glassy InGaZnO4, O atom (bonded to 2 In, 1 Ga and 1 Zn; 3.28 Å from the defect) at an O vacancy holding two H (charge +2; as one H on metal and a hydroxyl; the missing O was bonded to 2 Ga and 1 Zn; nearest metals Ga at 2.0 Å, Zn at 2.1 Å, Ga at 2.5 Å, Ga at 3.1 Å and In at 3.4 Å)
functional: HSE06 on r2SCAN geometries
remark: such values missed their lab check; a learned potential made the glass
C_Q(¹⁷O): -2.61 MHz

amorphous multicomponent oxide with In, Ga and Zn cations in a mole ratio of 4:2:3, O atom (bonded to 2 In and 2 Zn at 2.00 to 2.19 Å), defect-free, quenched sample 5
functional: HSE06 on r2SCAN geometries
remark: such values missed their lab check; a learned potential made the glass
C_Q(¹⁷O): 2.63 MHz

amorphous multicomponent oxide with In, Ga and Zn cations in a mole ratio of 3:1:2, O atom (bonded to 3 In; 2.48 Å from the defect) at an O vacancy (charge +2; the missing O was bonded to 3 In and 1 Zn; nearest metals In at 2.4 Å, In at 2.4 Å, In at 2.4 Å, Zn at 2.9 Å and In at 3.2 Å)
functional: DFT-r2SCAN
remark: such values missed their lab check; a learned potential made the glass
C_Q(¹⁷O): 6.58 MHz
electric-field-gradient (EFG) asymmetry η: 0.23

amorphous multicomponent oxide with In, Ga and Zn cations in a mole ratio of 1:1:4, O atom (bonded to 1 Ga and 2 Zn; 1.71 Å from the defect) at interstitial H (charge +1; as a hydroxyl; nearest metals Zn at 2.3 Å, Ga at 2.5 Å, Zn at 2.5 Å, In at 2.6 Å and Zn at 2.9 Å)
functional: DFT-r2SCAN
remark: such values missed their lab check; a learned potential made the glass; includes a lasting rearrangement of the glass
C_Q(¹⁷O): 4.17 MHz
electric-field-gradient (EFG) asymmetry η: 0.79